First-principles data

Crystal  Space group  Theory  Heat of formation [eV per atom]
NbCu  Cmcm  r²SCAN  0.1
In$_3$Y$_7$N$_2$  Cmmm  PBEsol  -1.0
ordered Ga$_{0.25}$Al$_{0.75}$  Pm$\bar{3}$m  r2SCAN+rVV10  0.1
ZnFeC$_2$O$_6$  R$\bar{3}$  r2SCAN+U  -1.6
In$_2$Y$_5$O$_2$  Imma  r²SCAN  -1.7
ZnCa$_3$O$_4$  P4/mmm  r2SCANh  -2.7
ScLa$_3$Se$_6$  R$\bar{3}$  r2SCAN+rVV10  -2.2
Ni$_4$Mg$_9$Y$_{11}$  Cmmm  r²SCAN  -0.2
double perovskite NbLuBa$_2$O$_6$  -  r²SCAN  -3.4
PdTeI  P4$_2$/mmc  r2SCAN+rVV10  -0.3
Co3Te8  R-3  r²SCAN  -0.1
AlFe$_5$Mn$_2$  P4/mmm  r²SCAN  0.0